Simulation summary

Q: What does perturbation theory (r2SCAN) give for Li3Zr3TiNi4In3Pb [Cm] (temperature: 300, bands: hse06, carriers: holes, doping: 19)?
A: The high-frequency dielectric constant used as input to AMSET is 23.2.

Q: What does DFT (r2SCAN) give for ScIrSi [Pnma]?
A: The net magnetic moment μ is 0.00 μ_B/atom.

Q: What does perturbation theory (r2SCAN) give for La2GeI2 [R-3m] (temperature: 900, bands: hse06, carriers: electrons, doping: 19)?
A: The high-frequency dielectric constant used as input to AMSET is 10.2.

Q: What does r2SCAN+U+rVV10 give for Cu(CO)(BF4) [R3m]?
A: The crystal density is 2.33 g cm⁻³ and the E_compound − E_competing phases is 90 meV/atom.

Q: What does DFT (r2SCAN) give for VMo3N [P4/nmm]?
A: The G-modulus is 122 GPa and the Young's modulus is 315 GPa.

Task: estimate the DFT (r2SCAN) result for ZnInVO4F2 [Pna2_1].
Answer: Raman shift of the strongest line above 50 cm⁻¹ 858 cm⁻¹, Raman scattering efficiency of the strongest peak above 50 cm⁻¹ 285.7 10⁻⁹ per cm and steradian, Raman efficiency summed over all non-longitudinal modes above 50 cm⁻¹ 866.9 10⁻⁹ per cm and steradian, area of the most intense Raman band as a percentage of the total spectral area 33 % and ω_max(Γ) without LO-TO splitting 883 cm⁻¹

Q: What does Boltzmann equation in r2SCAN+U give for CaNpO4 [Cmmm] (temperature: 300) (remark: without scattering by spins)?
A: The r2SCAN+U BTE lattice thermal conductivity κ_lat at 300 K, averaged over x, y and z is 9.66 W/(m·K) and the lattice thermal conductivity κl along the lowest-conductivity direction, calculated with r²SCAN+U at 300 K is 5.95 W/(m·K).

Q: What does DFT (r2SCAN) give for Ba5Sn3 [I4/mcm]?
A: The formation energy from the elements is -0.77 eV per atom.

Q: What does r2SCAN+rVV10 give for HfZrCl8 [P2]?
A: The bulk modulus is 13 GPa.

Q: What does DFT (r2SCAN) give for Ba8Hf3Zr5O24 [Pm-3m] (remark: without LO-TO splitting)?
A: The highest optical phonon frequency at Γ is 806 cm⁻¹.

Task: estimate the DFT (r2SCAN) result for Sr3V2MoO9 [P4/mmm].
Answer: minimum principal-axis plasma energy ħω_p,min 0.13 eV, ratio of the second-largest to the largest principal plasma energy 1, total solar absorptance of a smooth, flat surface 55 %, T_vis (daylight, 10 nm thick film) 86 %, Q_LSP (−ε′/ε″) at 633 nm 0.31 and reflectance R at λ = 633 nm 23 %

Task: estimate the rev-vdW-DF2 result for Rb6PtGe2O2S6 [P2_1/c].
Answer: computed band-gap energy 2.03 eV